- monoclinic CuAu2Pd2 (C2/m, No. 12): r²SCAN (remark: doubtful: the average over energy may be far from the value at the Fermi level itself, and can even change the other way) density of states within about 0.4 eV of the Fermi energy 0.435 states/eV per atom
- Ti3Ga (Pm-3m): HSE06 (remark: doubtful) average band velocity magnitude at EF 3.016 10⁵ m/s
- defect chalcopyrite Ga2ZnSe4, Bi dopant on a Zn site (BiZn), 1 in 5: HSE06 calculated largest energy gap near the Fermi level 1.617 eV, calculated energy gap between occupied and unoccupied states 0.525 eV, net μ_spin per cell 1 μ_B, maximum local spin moment 0.293 μ_B; vs experiment: undoped Ga2ZnSe4 (defect chalcopyrite, I-4): band gap = 2.2 eV (298 K, approximate)
- L12 Co3Ta (Pm-3m, No. 221), Pd dopant on a Ta site (PdTa), 1 in 8: LDA density of states within about 0.4 eV of the Fermi energy 1.351 states/eV per atom, net μ_spin per cell 0.015 μ_B, maximum local spin moment 0.001 μ_B